MACE-MPA-0 (machine-learned potential) run on rhombohedral In2 O6 Sn1 Zr1 in R32 finished: formation energy = -1.88 eV/atom
HSE06@PBE run on S1 Se1 Sn1, 2D sheet (remark: doubtful) finished: electron affinity = 5.23 eV
DFT (LDA) run on W4SSe7 in Cm, +1.5% uniaxial strain along [100] finished: volume = 19.6 Å³/atom
MACE-MPA-0 (machine-learned potential) run on tetragonal Hf1 O6 Pb2 Zr1 in P4/mmm, P = 4 GPa finished: volume = 14.3 Å³/atom
MS2 run on orthorhombic Co6 Cu1 in Cmcm (remark: doubtful: it includes the strain energy of another functional's geometry) finished: formation energy = 0.20 eV/atom
HSE06@PBE run on orthorhombic Cl6 Cs1 Rb1 Sr2 in Amm2, +1% biaxial strain in (001), no Poisson relaxation finished: calculated band gap = 6.55 eV
DFT-PBEsol run on tetragonal K1 Nb2 O6 Sc1 in I-42m finished: formation energy = -2.63 eV/atom
rSCAN run on CoV2RuO6 in R3, -1% biaxial strain in the (0001) plane (remark: doubtful) finished: net magnetic moment = 0.50 μB/atom